Simulation summary

Compound	System	Method	Remark	A(¹³C) principal value (smallest in magnitude) [MHz]	¹³C hyperfine principal value A_2 (intermediate in magnitude) [MHz]	Principal ¹³C hyperfine coupling constant of largest magnitude [MHz]	Core-polarization correction to the ¹³C Fermi-contact hyperfine coupling [MHz]
cubic diamond (carbon)	pair made of nitrogen at a substitutional site and beryllium at a substitutional site, charge +1, spin 1, about C3v symmetry, nucleus: C with 4 C at 1.54 Å, 3.8 Å from the atom with the most spin, mean of 6 alike	hybrid DFT (HSE06)	-	0.19	0.29	2.70	-0.73
4H-silicon carbide	pair made of fluorine at an interstitial site and a titanium substitutional on silicon, 4H polytype, charge 0, spin 1/2, on the quasi-cubic site of Si, about Cs symmetry, nucleus: C with 4 Si at 1.86 to 1.89 Å, 3.86 Å from the atom with the most spin, mean of 2 alike	hybrid DFT (HSE06)	this charge is never the stable one	12.6	12.8	15.1	-0.37